1. Ir4GeSi3 in #6: optB86b-vdW mean density of states in a window of roughly ±0.2 eV centred on EF 0.495 states/eV per atom
2. Li2PtGa in #216: GGA-PBEsol mean density of states in a window of roughly ±0.2 eV centred on EF 0.338 states/eV per atom, avg. Fermi velocity vF 8.710 10⁵ m/s
3. ZrTi in #221, at 15 GPa: GGA-PBEsol mean density of states in a window of roughly ±0.2 eV centred on EF 1.677 states/eV per atom, avg. Fermi velocity vF 3.733 10⁵ m/s
4. HfNiGe2 in #31, +2.4% uniaxial strain along [001], other dimensions held: GGA-PBE mean density of states in a window of roughly ±0.2 eV centred on EF 0.408 states/eV per atom